Simulation summary

| Formula | Symmetry | Case | Method | Result | lab value |
|---|---|---|---|---|---|
| Ti4C2GeAl | P-6m2 | - | SevenNet-l3i5 (machine-learned potential) | lowest zone-center optical phonon frequency (negative if imaginary) 75.02 cm⁻¹ | - |
| Y$_{3}$Zr | Pm$\bar{3}$m | - | SOGGA | lowest zone-center optical phonon frequency (negative if imaginary) 111.8 cm⁻¹ | - |
| GaIn3P3Sb | Cm | - | PBEsol | lowest zone-center optical phonon frequency (negative if imaginary) 28.16 cm⁻¹ | - |
| CsKSbH | P3m1 | - | LDA | lowest zone-center optical phonon frequency (negative if imaginary) 49.00 cm⁻¹ | - |
| CaAg$_{2}$Ge$_{2}$ | I4/mmm | +1% [110] uniaxial strain | PET-MAD-S 1.6 (machine-learned potential) | lowest zone-center optical phonon frequency (negative if imaginary) 58.76 cm⁻¹ | - |
| BaLaCu$_{2}$Sb$_{2}$ | P$\bar{3}$m1 | - | PET-MAD-S 1.6 (machine-learned potential) | lowest zone-center optical phonon frequency (negative if imaginary) 67.89 cm⁻¹ | - |
| CoAu$_{2}$AgIn | P3m1 | - | PBEsol | lowest zone-center optical phonon frequency (negative if imaginary) 63.64 cm⁻¹ | - |
| LaPdGa$_{3}$ | I4mm | - | HSE06 | lowest zone-center optical phonon frequency (negative if imaginary) 74.18 cm⁻¹ | - |
| Na$_{2}$YBiO$_{4}$ | P2/m | - | PBEsol | lowest zone-center optical phonon frequency (negative if imaginary) 69.55 cm⁻¹; direction-averaged optical dielectric constant 4.534; static refractive index n(0) averaged over directions 2.129 | - |
| orthorhombic lanthanum gallate | Pnma | - | r2SCAN | lowest zone-center optical phonon frequency (negative if imaginary) 66.17 cm⁻¹; direction-averaged optical dielectric constant 4.631; static refractive index n(0) averaged over directions 2.152 | - |
| rhombohedral Bi2Te3 | R-3m | - | rVV10 | lowest zone-center optical phonon frequency (negative if imaginary) 38.04 cm⁻¹; mean κ$_{lat}$ (T = 300 K) 1.446 W/(m·K); basal-plane (⊥ c) lattice thermal conductivity at room temperature 1.754 W/(m·K); mean κ$_{lat}$ of the monoisotopic crystal at room temperature 1.455 W/(m·K) | thermal conductivity = 1.5 W/(m K), thermal conductivity = 0.015 W/(cm K) (in the basal plane, 298 K) |
| GaSBr | Pmn2$_{1}$ | - | MACE-MPA-0+D3(BJ) (machine-learned potential) | lowest zone-center optical phonon frequency (negative if imaginary) 44.53 cm⁻¹ | - |
| ZrTa$_{2}$C$_{3}$ | Immm | - | PBEsol | lowest zone-center optical phonon frequency (negative if imaginary) 129.1 cm⁻¹ | - |
| Cs2PbSe2O8 | R-3m | - | r2SCAN | lowest zone-center optical phonon frequency (negative if imaginary) -26.19 cm⁻¹; direction-averaged optical dielectric constant 3.114; static refractive index n(0) averaged over directions 1.765; n$_{e}$ − n$_{o}$ -0.074 | - |
| In4NSb3 | Amm2 | - | PBEsol | lowest zone-center optical phonon frequency (negative if imaginary) 26.24 cm⁻¹ | - |
| HfTiO | P3m1 | in the unit cell of HfZrO | PBEsol | lowest zone-center optical phonon frequency (negative if imaginary) 84.61 cm⁻¹ | - |
| Ca$_{2}$MgN$_{6}$C$_{6}$O$_{6}$ | R$\bar{3}$ | - | r2SCAN | lowest zone-center optical phonon frequency (negative if imaginary) 122.2 cm⁻¹ | - |
| WNi3 | I4/mmm | - | r2SCAN | lowest zone-center optical phonon frequency (negative if imaginary) 182.5 cm⁻¹ | - |
| In5GaS8 | I-4 | +2% uniaxial strain along [110] | r2SCAN | lowest zone-center optical phonon frequency (negative if imaginary) 28.62 cm⁻¹ | - |
| PbGe2Si5 | Pmm2 | - | MACE-MPA-0 (machine-learned potential) | lowest zone-center optical phonon frequency (negative if imaginary) 52.82 cm⁻¹ | - |
| GaAl$_{2}$B$_{2}$Sb$_{5}$ | Imm2 | - | r2SCAN | lowest zone-center optical phonon frequency (negative if imaginary) 49.93 cm⁻¹; mean κ$_{lat}$ (T = 300 K) 22.27 W/(m·K); mean κ$_{lat}$ of the monoisotopic crystal at room temperature 23.27 W/(m·K) | - |
| Mg$_{2}$BrI$_{3}$ | Pm | uniaxial [010] strain of +3%, laterally clamped | r2SCAN+D3(BJ) | lowest zone-center optical phonon frequency (negative if imaginary) 62.66 cm⁻¹ | - |
| InAlSe$_{3}$ | C2/m | - | rVV10 | lowest zone-center optical phonon frequency (negative if imaginary) 35.37 cm⁻¹ | - |
| LaTi2PdIr | I4mm | - | PBEsol | lowest zone-center optical phonon frequency (negative if imaginary) 95.23 cm⁻¹ | - |
| CdHg$_{5}$Se$_{2}$Te$_{4}$ | Cm | - | Stillinger-Weber (force field) | lowest zone-center optical phonon frequency (negative if imaginary) 38.30 cm⁻¹ | - |
| Mg$_{2}$Pb$_{2}$SSe$_{3}$ | P3m1 | in the unit cell of Mg$_{2}$Cd$_{2}$SSe$_{3}$ | PET-OMat-S+D3(BJ) (machine-learned potential) | lowest zone-center optical phonon frequency (negative if imaginary) -37.75 cm⁻¹ | - |
| La$_{5}$AuS$_{8}$ | I$\bar{4}$ | - | PBEsol | lowest zone-center optical phonon frequency (negative if imaginary) -37.38 cm⁻¹; direction-averaged optical dielectric constant 9.954; static refractive index n(0) averaged over directions 3.155 | - |
| TiRu$_{2}$IrAl$_{2}$ | Cmmm | - | optB88-vdW | lowest zone-center optical phonon frequency (negative if imaginary) 113.5 cm⁻¹ | - |
| Ti$_{2}$N$_{2}$O | I4/mmm | - | PET-MAD-S 1.6 (machine-learned potential) | lowest zone-center optical phonon frequency (negative if imaginary) 198.0 cm⁻¹; mean κ$_{lat}$ (T = 300 K) 23.50 W/(m·K); basal-plane (⊥ c) lattice thermal conductivity at room temperature 23.44 W/(m·K); c-axis lattice thermal conductivity at room temperature 23.62 W/(m·K); mean κ$_{lat}$ of the monoisotopic crystal at room temperature 23.67 W/(m·K) | - |
| Ca$_{2}$Sn$_{3}$O$_{8}$ | C2/m | +1% [010] uniaxial strain | PBEsol | lowest zone-center optical phonon frequency (negative if imaginary) 116.3 cm⁻¹; direction-averaged optical dielectric constant 3.769; static refractive index n(0) averaged over directions 1.941 | - |
| Au$_{3}$Pd$_{2}$In | P$\bar{6}$m2 | - | PET-OMat-S (machine-learned potential) | lowest zone-center optical phonon frequency (negative if imaginary) 34.78 cm⁻¹ | - |
| Ta$_{3}$Pd$_{2}$ | I4/mmm | (001) in-plane biaxial strain of -1% | PBEsol | lowest zone-center optical phonon frequency (negative if imaginary) 103.8 cm⁻¹ | - |